With MACE-MPA-0 (machine-learned potential), we obtain for tetragonal Ga3P2As [I-4m2] (on the lattice of In3P2As) an elastic tensor component C44 of 33.16 GPa, a Poisson's ratio (Hill) of -0.022, a polycrystalline longitudinal elastic wave velocity v_l of 4.003 km/s, a v_t (polycrystal) of 2.861 km/s and a Debye temperature from elastic constants of 305.0 K.